| Formula | System | Functional | Remark | Result |
|---|---|---|---|---|
| SiO$_{2}$(101) (α-cristobalite, 4.9 Cl/nm²) | etch step (*O)3SiCl + HCl(g) → (*O)2SiCl2 + *OH (HCl breaking the Si-O back bond), periodic slab with a lateral area of 1.63 nm² | RPBE//r2SCAN+rVV10 | not checked against measurements | adsorption energy E$_{ads}$ before reaction (negative = exothermic) 0.22 eV; reaction energy ΔE$_{r}$ (product relative to isolated reactants) 1.37 eV; net energy change from non-interacting reactants to product at the preferred site among those tested 0.73 eV |
| H-terminated Si(110) (one H per surface Si atom) | etch step Cl2(g) → Cl (held as an anion, near the surface but with no covalent bond to it) + Cl (on the site's neighbour Si), with the surface's Si-Si parted, and Si-H formed (the first reaction of Cl2 near the Si-Si chain bond of (*Si)(*SiH)2SiH), periodic slab with a lateral area of 1.25 nm² | HSE06-D3(BJ)//r2SCAN+rVV10 with a CCSD(T) cluster correction | not checked against measurements | adsorption energy E$_{ads}$ before reaction (negative = exothermic) -0.12 eV |
| H-terminated Ge(111) (one H per surface Ge atom) | etch step (*Ge)Si(OH)3 + H2O(g) → *GeH + Si(OH)4(g) (H2O breaking the last Si-Ge back bond), periodic slab with a lateral area of 1.25 nm² | r2SCAN+rVV10 | not checked against measurements | adsorption energy E$_{ads}$ before reaction (negative = exothermic) -0.52 eV; net energy change from isolated reactants to isolated products -0.72 eV; reaction energy ΔE$_{r}$ (free reactants to adsorbed products, desorption excluded) -0.92 eV; energy required to desorb the volatile reaction product 0.20 eV |
| NH$_{2}$/NH-terminated a-Si$_{3}$N$_{4}$ (4.3 NH$_{2}$ nm⁻², 4.3 NH nm⁻²) | etch step (*N)3Si(NH2) + HF(g) → (*N)3SiF + NH3(g) (HF replacing NH2, with a neighbouring group of the surface as the proton's relay), four-coordinate Si site, Si-N = 1.72/1.75/1.77/1.77 Å in the initial state, 1.72 Å bond dissociates, 1.16 nm² periodic cell | r2SCAN+rVV10 | not checked against measurements; one patch of a glass that a learned potential made; one site of one small amorphous model; the surface is metastable, as it has a lower form | adsorption energy E$_{ads}$ before reaction (negative = exothermic) -1.01 eV |